Computed values

LC-ωPBE-D3(BJ)/SMD//B3LYP-D4 gives the aqueous oxidation of the Cd-Te bond of Cd(OH)(H2O)2-TeH (a cluster model of CdTe) by Br2 (3 further explicit waters, etchant at 1 mol/L, multistep oxidation) (remark: this method missed its lab check; no saddle was found, so a constrained structure stands in for it; in ωB97M-V/SMD it lies below a neighboring minimum, so is no barrier from that side; a structure keeps a stray imaginary mode; includes the metal's uptake of water; the metal may hold too few waters) a Gibbs energy of the second transition state relative to the separated reactants (Br-Br breaks, 25 °C) of -95.0 kJ/mol.

ωB97M-V/SMD//B3LYP-D4 gives the wet-etch step hydrolysing the Si-H bond of SiH(GeH3)2-H (SiGe cluster model) with water and assisting NH3 (3 further explicit waters, etchant at 1 mol/L, associative path) (remark: this method missed its lab check; no saddle was found, so a constrained structure stands in for it) a Gibbs energy of the second transition state relative to the separated reactants (Si-H breaks, 25 °C) of 102.8 kJ/mol.

ωB97M-V/SMD//B3LYP-D4 gives the wet-chemical step in which aqueous HF2⁻ breaks the Si-Cl bond on post-halogen-etch silicon (modeled as the cluster Si(SiH3)3-Cl) (no further explicit waters, etchant at 1 mol/L, associative path) (remark: this method missed its lab check; no saddle was found, so a constrained structure stands in for it; with so few waters the separated reactants lie too high, so the etchant seems too reactive) a Gibbs energy of the second transition state relative to the separated reactants (Si-Cl breaks, 25 °C) of -22.1 kJ/mol.

ωB97M-V/SMD//B3LYP-D4 gives water-induced Si–F bond scission in the Si(SiH3)3–F cluster model of post-halogen-etch Si in aqueous media (4 further explicit waters, in pure water, associative path) (remark: this method missed its lab check; in ωB97M-V/SMD it lies below a neighboring minimum, so is no barrier from that side) a Gibbs energy of the second transition state relative to the separated reactants (H transfer, 25 °C) of 70.0 kJ/mol and a Gibbs energy of the third transition state relative to the separated reactants (Si-F breaks and 3 H transfers, 25 °C) of 72.3 kJ/mol.

r2SCAN-D4/SMD//B3LYP-D4 gives the aqueous cleavage of the Ge-O bond of Ge(OH)3-OGe(OH)3 (a cluster model of GeO2) by H3PO4 (6 further explicit waters, etchant at 1 mol/L, associative path) (remark: this method missed its lab check; in ωB97M-V/SMD it lies below a neighboring minimum, so is no barrier from that side) a Gibbs energy of the second transition state relative to the separated reactants (H transfer, 25 °C) of 12.8 kJ/mol.

r2SCAN-D4/SMD//B3LYP-D4 predicts that Si–Ge bond scission in aqueous SiH3-GeH3, a molecular model of SiGe, by H2O with the aid of H3PO4 (3 further explicit waters, etchant at 1 mol/L, direct path with no adduct) (remark: this method missed its lab check; in ωB97M-V/SMD it lies below a neighboring minimum, so is no barrier from that side) has a Gibbs energy of the second transition state relative to the separated reactants (2 H transfers, 25 °C) of 89.0 kJ/mol.

LC-ωPBE-D3(BJ)/SMD//B3LYP-D4 gives the aqueous cleavage of the Si-O bond of Si(OH)2-O in the ring Si(OH)2O(SiH2O) (a cluster model of strained SiO2) by HF with H3PO4 (3 further explicit waters, etchant at 1 mol/L, its parts already together, associative path) (remark: this method missed its lab check; in ωB97M-V/SMD it lies below a neighboring minimum, so is no barrier from that side) a Gibbs energy of the second transition state relative to the separated reactants (Si-O breaks and H transfer, 25 °C) of -23.9 kJ/mol.

PBE0-D3(BJ)/SMD//B3LYP-D4 gives the aqueous oxidation of the Si-Si bond of SiH3-SiH3 (a cluster model of silicon) by H2O2 with HCl (3 further explicit waters, etchant at 1 mol/L, its parts already together, multistep oxidation) (remark: this method missed its lab check; in ωB97M-V/SMD it lies below a neighboring minimum, so is no barrier from that side) a Gibbs energy of the second transition state relative to the separated reactants (Si-O forms, Si-Si breaks and O-O breaks, 25 °C) of 127.7 kJ/mol.

LC-ωPBE-D3(BJ)/SMD//B3LYP-D4 gives the aqueous cleavage of the Si-O bond of Si(OH)2-O in the ring Si(OH)2O(SiH2O)3 (a cluster model of SiO2) by HF2⁻ with NH4⁺ (3 further explicit waters, etchant at 1 mol/L, its parts already together, associative path) (remark: this method missed its lab check; in ωB97M-V/SMD it lies below a neighboring minimum, so is no barrier from that side) a Gibbs energy of the second transition state relative to the separated reactants (H transfer, 25 °C) of 39.5 kJ/mol.

LC-ωPBE-D3(BJ)/SMD//B3LYP-D4 predicts that acid hydrolysis of the Si-O bond in the Si(CH2CH2CF3)(CH3)2-OSiH3 cluster model of a silylated oxide or low-k film by H3O⁺ in aqueous solution (3 further explicit waters, etchant at 1 mol/L, associative path) (remark: this method missed its lab check; in ωB97M-V/SMD it lies below a neighboring minimum, so is no barrier from that side; probably too high, as the hydronium must stay beside the bond) has a Gibbs energy of the second transition state relative to the separated reactants (Si-O breaks, 25 °C) of 97.0 kJ/mol.

ωB97M-V/SMD//B3LYP-D4 gives the aqueous oxidation of the Ge-Ge bond of Ge(OGeH3)2(GeH3)-GeH3 (a cluster model of germanium under its native oxide) by peracetic acid (3 further explicit waters, etchant at 1 mol/L, multistep oxidation) (remark: this method missed its lab check; probably too high, as this functional overestimates saddles with a long O-O bond) a Gibbs energy of the second transition state relative to the separated reactants (2 Ge-O bonds form, Ge-Ge breaks and O-O breaks, 25 °C) of 97.4 kJ/mol.

ωB97M-V/C-PCM//B3LYP-D4 predicts that H2PO4⁻-mediated Si–N bond breaking in the SiH(OH)2-NHSiH3 cluster model of silicon nitride in water (3 further explicit waters, etchant at 1 mol/L, associative path) (remark: this method missed its lab check; no saddle was found, so a constrained structure stands in for it; in ωB97M-V/SMD it lies below a neighboring minimum, so is no barrier from that side) has a Gibbs energy of the second transition state relative to the separated reactants (Si-N breaks, 25 °C) of -7.8 kJ/mol.

ωB97M-V/C-PCM//B3LYP-D4 predicts that the combined attack of HF and H3O⁺ on a SiF3-NHCH3 cluster representing SiCN with Si–N bond rupture in aqueous medium (3 further explicit waters, etchant at 1 mol/L, its parts already together, associative path) (remark: this method missed its lab check; no saddle was found, so a constrained structure stands in for it) has a Gibbs energy of the second transition state relative to the separated reactants (Si-F forms and H transfer, 25 °C) of -29.9 kJ/mol.

ωB97M-V/SMD//B3LYP-D4 predicts that the aqueous oxidation of the Ge-Si bond of GeH(OH)2-SiH3 (a cluster model of SiGe) by H2O2 with HF (3 further explicit waters, etchant at 1 mol/L, its parts already together, multistep oxidation) (remark: this method missed its lab check; no saddle was found, so a constrained structure stands in for it) has a Gibbs energy of the second transition state relative to the separated reactants (Si-O forms, 25 °C) of 3.8 kJ/mol and a Gibbs energy of the fourth transition state relative to the separated reactants (Si-F breaks, 25 °C) of 24.1 kJ/mol.

ωB97M-V/C-PCM//B3LYP-D4 gives the aqueous cleavage of the Si-O bond of Si(OSiH3)(OH)2-OH (a cluster model of SiO2) by water (3 further explicit waters, in pure water, associative path) (remark: this method missed its lab check; in ωB97M-V/SMD it lies below a neighboring minimum, so is no barrier from that side) a Gibbs energy of the second transition state relative to the separated reactants (2 H transfers, 25 °C) of 89.1 kJ/mol and a Gibbs energy of the third transition state relative to the separated reactants (2 H transfers, 25 °C) of 89.8 kJ/mol.

ωB97M-V/SMD//B3LYP-D4 gives NH3-promoted hydrolytic cleavage of the Si–O bond of Si(NH2)3-OSiH3 (a cluster representing silicon oxynitride) in water (3 further explicit waters, etchant at 1 mol/L, associative path) (remark: this method missed its lab check; in ωB97M-V/SMD it lies below a neighboring minimum, so is no barrier from that side) a Gibbs energy of the second transition state relative to the separated reactants (H transfer, 25 °C) of 47.9 kJ/mol.

LC-ωPBE-D3(BJ)/SMD//B3LYP-D4 gives the Si-O bond cleavage of cluster Si(CF3)(OH)2-OSiH3 (modelling a low-k film or a silane monolayer) by aqueous H3PO4 (3 further explicit waters, etchant at 1 mol/L, associative path) (remark: this method missed its lab check; in ωB97M-V/SMD it lies below a neighboring minimum, so is no barrier from that side) a Gibbs energy of the second transition state relative to the separated reactants (H transfer, 25 °C) of 35.3 kJ/mol.

ωB97M-V/C-PCM//B3LYP-D4 predicts that the aqueous cleavage of the Si-O bond of Si(OSiH3)F2-OSiH3 (a cluster model of SiO2) by F⁻ (1 further explicit water, etchant at 1 mol/L, associative path) (remark: this method missed its lab check; in ωB97M-V/SMD it lies below a neighboring minimum, so is no barrier from that side; with so few waters the separated reactants lie too high, so the etchant seems too reactive) has a Gibbs energy of the second transition state relative to the separated reactants (Si-O forms, 25 °C) of -23.2 kJ/mol.

ωB97M-V/SMD//B3LYP-D4 predicts that Ge–Ge bond scission by NH2O⁻ in water for the germanium model cluster Ge(GeH3)2(OH)–GeH3 (3 further explicit waters, etchant at 1 mol/L, associative path) (remark: this method missed its lab check; no saddle was found, so a constrained structure stands in for it) has a Gibbs energy of the second transition state relative to the separated reactants (Ge-Ge breaks, 25 °C) of 55.4 kJ/mol.

DLPNO-CCSD(T)/CBS//B3LYP-D4 plus ωB97M-V/SMD solvation gives the attack of water on silicon (modeled by the Si(SiH3)2(OH)-H cluster), aided by NH3(aq), with rupture of the Si–H bond (3 further explicit waters, etchant at 1 mol/L, associative path) (remark: this method missed its lab check; no saddle was found, so a constrained structure stands in for it) a Gibbs energy of the second transition state relative to the separated reactants (Si-H breaks, 25 °C) of 88.6 kJ/mol.

r2SCAN-D4/SMD//B3LYP-D4 predicts that the reaction of F⁻ with the Si(SiH3)3–Cl cluster model of halogen-etched Si that breaks the Si–Cl bond in water (6 further explicit waters, etchant at 1 mol/L, associative path) (remark: this method missed its lab check; no saddle was found, so a constrained structure stands in for it) has a Gibbs energy of the second transition state relative to the separated reactants (Si-Cl breaks, 25 °C) of -16.8 kJ/mol.

PBE0-D3(BJ)/SMD//B3LYP-D4 gives aqueous-phase acid hydrolysis by H3O⁺ of the Si–O linkage in gallium silicate modeled as the cluster SiF3-OGa(OH)2(H2O) (3 further explicit waters, etchant at 1 mol/L, associative path) (remark: this method missed its lab check; in ωB97M-V/SMD it lies below a neighboring minimum, so is no barrier from that side; includes the metal's uptake of water; the metal may hold too few waters; forms with a further bridge, which can be much lower, were left out) a Gibbs energy of the second transition state relative to the separated reactants (H transfer, 25 °C) of 13.7 kJ/mol.

r2SCAN-D4/SMD//B3LYP-D4 predicts that hydrolytic Ge–O scission in aqueous acid (H3O⁺) of the Ge(OH)3-OSiH3 cluster representing the oxide of SiGe (6 further explicit waters, etchant at 1 mol/L, associative path) (remark: this method missed its lab check; in ωB97M-V/SMD it lies below a neighboring minimum, so is no barrier from that side; probably too high, as the hydronium must stay beside the bond) has a Gibbs energy of the second transition state relative to the separated reactants (2 H transfers, 25 °C) of 27.6 kJ/mol.

ωB97M-V/C-PCM//B3LYP-D4 predicts that the aqueous cleavage of the Zn-O bond of Zn(OH)(H2O)2-OSn(OH)3 (a cluster model of an oxide of In, Ga, Zn or Sn, such as IGZO or ITO) by H2O2 (keeping its O-O bond) (3 further explicit waters, etchant at 1 mol/L, a path on which the metal first binds the new group) (remark: this method missed its lab check; in ωB97M-V/SMD it lies below a neighboring minimum, so is no barrier from that side; includes the metal's uptake of water; the metal may hold too few waters; forms with a further bridge, which can be much lower, were left out) has a Gibbs energy of the second transition state relative to the separated reactants (H transfer, 25 °C) of -108.4 kJ/mol.

ωB97M-V/C-PCM//B3LYP-D4 gives Si–Ge bond scission in aqueous Si(OH)3-GeH3, a molecular model of SiGe, by H2O with the aid of NH3 (3 further explicit waters, etchant at 1 mol/L, associative path) (remark: this method missed its lab check; in ωB97M-V/SMD it lies below a neighboring minimum, so is no barrier from that side) a Gibbs energy of the second transition state relative to the separated reactants (H transfer, 25 °C) of 51.8 kJ/mol and a Gibbs energy of the third transition state relative to the separated reactants (Si-Ge breaks, 25 °C) of 41.2 kJ/mol.

LC-ωPBE-D3(BJ)/SMD//B3LYP-D4 gives the aqueous InCl2(H2O)-AsH2 + OH⁻ reaction (In–As cleavage, InAs cluster model) (3 further explicit waters, etchant at 1 mol/L, hydrolysis) (remark: this method missed its lab check; in ωB97M-V/SMD it lies below a neighboring minimum, so is no barrier from that side; includes the metal's uptake of water; the metal may hold too few waters) a Gibbs energy of the second transition state relative to the separated reactants (In-As breaks, 25 °C) of 4.7 kJ/mol.

PBE0-D3(BJ)/SMD//B3LYP-D4 gives the aqueous cleavage of the Si-N bond of Si(SiH3)3-NHSiH3 (a cluster model of silicon-rich nitride) by HF with H3O⁺ (3 further explicit waters, etchant at 1 mol/L, its parts already together, associative path) (remark: this method missed its lab check; no saddle was found, so a constrained structure stands in for it) a Gibbs energy of the second transition state relative to the separated reactants (Si-N breaks, 25 °C) of 15.6 kJ/mol.

ωB97M-V/C-PCM//B3LYP-D4 predicts that the combined attack of HF and H3O⁺ on a Ge(SiH3)3-OH cluster representing SiGe with Ge–O bond rupture in aqueous medium (3 further explicit waters, etchant at 1 mol/L, its parts already together, associative path) (remark: this method missed its lab check; in ωB97M-V/SMD it lies below a neighboring minimum, so is no barrier from that side) has a Gibbs energy of the second transition state relative to the separated reactants (H transfer, 25 °C) of 3.0 kJ/mol.

ωB97M-V/C-PCM//B3LYP-D4 predicts that aqueous Ge-O scission with F⁻ as the etching species (GeH(SiH3)2-OH cluster for SiGe) (3 further explicit waters, etchant at 1 mol/L, associative path) (remark: this method missed its lab check; in ωB97M-V/SMD it lies below a neighboring minimum, so is no barrier from that side) has a Gibbs energy of the second transition state relative to the separated reactants (Ge-O breaks and 2 H transfers, 25 °C) of 77.7 kJ/mol.

ωB97M-V/SMD//B3LYP-D4 gives the cleavage of the Ti-O bond in Ti(OSiH3)2(OH)-OSiH3 (a model cluster for Ti silicate) by aqueous H3PO4 (3 further explicit waters, etchant at 1 mol/L, a path on which the metal first binds the new group) (remark: this method missed its lab check; in ωB97M-V/SMD it lies below a neighboring minimum, so is no barrier from that side; includes the metal's uptake of water; the metal may hold too few waters; forms with a further bridge, which can be much lower, were left out) a Gibbs energy of the second transition state relative to the separated reactants (H transfer, 25 °C) of -9.3 kJ/mol.

r2SCAN-D4/SMD//B3LYP-D4 predicts that Si-N bond cleavage in Si(OH)F2-NHSiH3 (silicon nitride cluster model) by HO2⁻ in water, O-O bond of HO2⁻ retained (3 further explicit waters, etchant at 1 mol/L, associative path) (remark: this method missed its lab check; in ωB97M-V/SMD it lies below a neighboring minimum, so is no barrier from that side) has a Gibbs energy of the second transition state relative to the separated reactants (H transfer, 25 °C) of -13.5 kJ/mol and a Gibbs energy of the fourth transition state relative to the separated reactants (Si-N breaks, 25 °C) of -2.6 kJ/mol.

ωB97M-V/C-PCM//B3LYP-D4 gives the AcOH-assisted H₂O cleavage of the Si-N bond of Si(NHSiH3)2(OH)-NHSiH3 in water (Si₃N₄ cluster model) (3 further explicit waters, etchant at 1 mol/L, associative path) (remark: this method missed its lab check; in ωB97M-V/SMD it lies below a neighboring minimum, so is no barrier from that side) a Gibbs energy of the second transition state relative to the separated reactants (Si-N breaks, 25 °C) of 29.9 kJ/mol.